Simulation summary

Formula & System & Theory & Mean length of the stretching bonds [Å] \\
\hline
Q³ α-cristobalite SiO2(101) surface (4.9 SiOH nm⁻²) & band of the O-H stretch of OH bonded to Si (2 modes per cell) at the reacting site before the step O-H* + SiH2I2 → O-SiH2I* + HI, computational cell 1.6 nm² in area & rev-vdW-DF2 & 0.976 \\